Calculated properties

With ωB97M-V//ωB97X-D3(BJ), we obtain for gaseous AsOBr2⁺ (rearranged, cation of: dibromooxoarsenic) a ground-state multiplicity of 1.
Calculations on gaseous Mo(Me-amd)2 (name: bis(N,N'-dimethylacetamidinato)molybdenum) with ωB97M-V//ωB97X-D3(BJ) yield a ground-state multiplicity of 5.